{"formula": "orthorhombic Ti2CaSrO6", "sg": "#63", "xc": "r2SCAN+rVV10", "D_calc [g/cm³]": 4.62, "formation energy with respect to competing phases [meV/atom]": 15, "cohesive energy [eV atom⁻¹]": 6.61}
{"formula": "tetragonal Al2Ni4Ti3", "sg": "#139", "xc": "r²SCAN", "D_calc [g/cm³]": 6.11, "formation energy with respect to competing phases [meV/atom]": 101, "cohesive energy [eV atom⁻¹]": 4.90, "D(EF) [per eV per atom]": 0.72}
{"formula": "LaIr3Ge2", "sg": "P6/mmm", "xc": "r²SCAN", "D_calc [g/cm³]": 13.45, "formation energy with respect to competing phases [meV/atom]": 8, "cohesive energy [eV atom⁻¹]": 6.22, "D(EF) [per eV per atom]": 0.22}
{"formula": "monoclinic dithallium tritelluride", "sg": "#15", "xc": "vdW-DF-cx", "D_calc [g/cm³]": 8.17, "formation energy with respect to competing phases [meV/atom]": -4, "experiment": "Tl2Te3 (monoclinic, Cc): density = 7.988 g/cm³ (X-ray density, X-ray diffraction)"}
{"formula": "orthorhombic GaLa3Se6", "sg": "#36", "xc": "r2SCAN+rVV10", "D_calc [g/cm³]": 5.45, "formation energy with respect to competing phases [meV/atom]": 19, "cohesive energy [eV atom⁻¹]": 5.11}
{"formula": "tetragonal VTiSr3O7", "sg": "#107", "xc": "r2SCAN+U", "D_calc [g/cm³]": 5.13, "formation energy with respect to competing phases [meV/atom]": 4}
{"formula": "hollandite TiO2", "sg": "I4/m", "xc": "r2SCAN+U", "D_calc [g/cm³]": 3.43, "formation energy with respect to competing phases [meV/atom]": 65, "experiment": "density = 3.46 g/cm³ (hollandite TiO2(H))"}
{"formula": "MgCd2ZnTe4", "sg": "I-4", "xc": "r²SCAN", "D_calc [g/cm³]": 5.16, "formation energy with respect to competing phases [meV/atom]": 7, "cohesive energy [eV atom⁻¹]": 2.48}